| formula | space group | case | theory | remark | result |
|---|---|---|---|---|---|
| FePt₄(101̄1) | #166 | film thickness 9.4 Å | MS-PBEl | doubtful: it includes the strain energy of another functional's geometry | surface energy 2.09 J/m2 |
| K5CoPoO2 | P4/mmm | Te substituting for Po, 1 in 4 | r²SCAN | - | net spin moment of the cell 8 μB; largest spin moment on one atom 1.752 μB |
| CsRb2Ag3As2 | R-3m | - | r²SCAN | - | shear modulus (Hill average) 11.09 GPa; Young's modulus (Hill average) 28.75 GPa; elastic constant C11 37.32 GPa; elastic constant C12 12.62 GPa; elastic constant C13 17.64 GPa; elastic constant C33 42.20 GPa |
| ordered In₀.₇₅Al₀.₂₅N | #166 | - | PBEsol | - | volume 11.5 Å³/atom |
| ZrV₃Co₂ | #42 | - | PET-OMat-S (machine-learned potential) | - | formation energy -0.05 eV/atom |
| Ge₇C | #25 | P(Ge) (site 2 of 5), x_P = 7.14% | GFN1-xTB (tight binding) | - | density of states within about 0.4 eV of the Fermi level 0.156 states/eV per atom |
| SrO3 | Aea2 | (100) surface, 8.8 Å film | mBEEF | - | ionization energy 4.42 eV |
| NbWSiC3 | P3m1 | neutral W vacancy, 24-atom cell, from the pure elements | r2SCAN-L | doubtful: it includes the strain energy of another functional's geometry | formation energy 2.63 eV |